DFT results

Formula	Case	Theory	Remark	Reaction energy (to the separated products) [eV]	Reaction energy (to the adsorbed products, before desorption) [eV]	Desorption energy of the gaseous product [eV]
Al₀.₅Ga₀.₅N(0001) under H coverage	reaction H* + H* → H2(g) (recombinative desorption) at two neighbouring top atoms (Ga-H and Ga-H), 3/4-monolayer H on the top-layer atoms, 1.02 nm² in-plane cell	rev-vdW-DF2//r²SCAN+rVV10	not checked against measurements; one random arrangement of the alloy	2.23	1.95	0.28